Computed values

At the scalar-relativistic ωB97M-V level, an isolated system of one neutral tin atom and one neutral iridium atom (vs. E_cm, classical scattering on the repulsive part of V(r), lowest state found) (remark: not checked against measurements) shows a transport cross-section σ_tr at E = 100 eV of 5.61 Å², a transport cross-section σ_tr at E = 300 eV of 3.70 Å², a transport cross-section σ_tr at E = 1000 eV of 2.14 Å² and a transport cross-section σ_tr at E = 3000 eV of 1.21 Å².
According to rev-vdW-DF2, Si-terminated NbSi2(10-12) with an adlayer of I atoms (slab cell with a surface area of 1.53 nm²) (remark: the surface itself rearranges; at best metastable in rev-vdW-DF2) has a work function for an areal density of 8.5 adsorbates per nm² of 5.15 eV and a Δq_Bader per adsorbate (mean, negative for electron gain) at 8.5 nm⁻² of -0.34 e.
At the r2SCAN+rVV10 level, a 4-atom Ag cluster on clean beta-phase Si3N4(0001) (energetically preferred flat adsorption geometry) (remark: the surface is metastable, as it has a lower form) shows a minimum Ag-Ag interatomic distance in the cluster of 2.61 Å, a closest contact with a surface N atom of 2.17 Å, a net atomic charge summed over the cluster, Bader method of 0.69 e, a m_s of the cluster (Hirshfeld, net) of 0.9 Bohr magnetons and a cluster/support interaction energy with the isolated cluster kept at its adsorbed geometry (positive for attraction) of 6.77 eV.
At the PBEsol (partly with r2SCAN force constants) + T-matrix and Boltzmann transport level, Zn_i in zinc blende carborundum (1E20 defects/cc, defect charge +2, free-carrier scattering off) (remark: the same calculation in r2SCAN missed its lab check on dopants that give free carriers; the defect's scattering is probably a little low) shows a ⟨τ_ph-def⁻¹⟩ at 2 THz of 0.68 ns⁻¹, a ⟨τ_ph-def⁻¹⟩ at 3 THz of 5.6 ns⁻¹, a ⟨τ_ph-def⁻¹⟩ at 4 THz of 47 ns⁻¹, a ⟨τ_ph-def⁻¹⟩ at 6 THz of 190 ns⁻¹, a ⟨τ_ph-def⁻¹⟩ at 8 THz of 110 ns⁻¹ and a ⟨τ_ph-def⁻¹⟩ at 12 THz of 120 ns⁻¹.
According to r2SCAN ΔSCF on r2SCAN+rVV10 geometries, a Si atom (in SiH3; bonded to 3 H, and to 2 Si and 2 Ti of the surface) of reacted Si2H6 (split into 2 × SiH3 (on Si and Ti)) on bare TiSi2 (001) substrate (C54 phase) (0.64 nm⁻² coverage) (remark: its lab check passed, but had no case like this; the thin slab distorts; the surface is metastable, as it has a lower form; other products may be lower) has a Si 2p3/2 core-electron binding energy (CEBE) from E_F on a scale anchored to one measured line of 100.17 eV, a Si 2p3/2 chemical shift referenced to the substrate's own Si 2p3/2 line of 1.19 eV, an initial-state term of ΔE_B(Si 2p3/2) relative to the substrate line of 0.78 eV and a final-state relaxation term in BE(Si 2p3/2) − BE(substrate Si 2p3/2) of 0.41 eV.
At the HSE06 level, a Si atom (bonded to 4 O at 1.59 to 1.62 Å; 6.0 Å into the amorphous SiO2 from the interface) in a stack of nitrided SiO2 film on the Si(110) substrate (remark: one small model of the interface) shows a net charge on Si from ground-state IAO population analysis of 1.85 e.
At the optB88-vdW//rev-vdW-DF2 level, the reaction SiH2F* → SiH2* + F* on Si-terminated MnP-type RhSi(011) (axes b < a < c) (remark: the same calculation in rev-vdW-DF2 missed its lab check) shows an activation energy (E_a) relative to the adsorbed reactant state of 0.19 eV.
According to r2SCAN, an O atom (bonded to 2 In and 1 Zn; 3.52 Å from the defect) at an O vacancy holding one H (charge -1; as H on metal; the missing O was bonded to 1 In, 1 Ga and 1 Zn; nearest metals In at 1.7 Å, Zn at 1.8 Å, Ga at 2.3 Å, In at 3.7 Å and In at 4.2 Å) in low-density amorphous InGaZnO4 (4.75 g/cm³) (remark: such values missed their lab check; a learned potential made the glass; metals trap two of the electrons, and in HSE06 such forms are almost never as stable as charge +1) has a ¹⁷O C_Q of 5.09 MHz and an electric field gradient asymmetry parameter of 0.49.